ordered W0.5Mo0.5 (Pmm2) (-2.4% [010] uniaxial strain) was studied in PET-OMAD-S (machine-learned potential), where its strain energy per atom equals 7.944 meV per atom and its uniaxial stress (tension positive) equals -6.854 GPa.